r2SCAN predicts that TaGe2 in P6_222 has a ΔEf of -0.20 eV per atom.
r2SCAN predicts that a ThNiIn(11-21) slab in P-62m (terminated by 2 Ni over 2 Th) has a work function Φ of 3.33 eV.
r²SCAN+rVV10 with HSE06 band edges gives a Cd vacancy (V_Cd) in ordered Cd0.8Zn0.2Se in R3m (site 3a at 0 0 0.2) a ZPL energy for electron capture by the -1 charge state of 0.64 eV, a Franck–Condon relaxation energy on electron trapping by the -1 charge state of 0.38 eV, an average phonon energy for electron capture in charge state -1 of 15 meV, a lower bound on the Huang–Rhys factor S for electron capture in charge state -1 of 24.8 and a classical nonradiative multiphonon (NMP) barrier for electron capture in charge state -1 of 0.05 eV.
r²SCAN+rVV10 predicts that P at infinite dilution in SrMnBi2 in I4/mmm (remark: it replaces Bi; with a chemical potential of -0.29 eV for the replaced atom) has a solution enthalpy referenced to the pure solute element of -1.04 eV.